Simulation summary

| Crystal | Symmetry | Theory | Result |
|---|---|---|---|
| CoO4Rb2 | Pnma, no. 62 | r2SCAN+U | highest magnetic moment on any atom 0.54 μB; saturation magnetisation μ_0M_s 0.00 T; energy of the lowest non-ferromagnetic order relative to the ferromagnetic state -2 meV per magnetic atom |
| HfZr7N8 | Fm-3m | isotropic Eliashberg theory in r2SCAN | isotropic Eliashberg Tc 13.4 K |
| O9Ru2Sr5 | I4/mmm, no. 139 | r2SCAN | heat of formation -2.4 eV/atom |
| LaP3S12SiSn3 | P1, no. 1 | r2SCAN | bulk elastic modulus 23 GPa |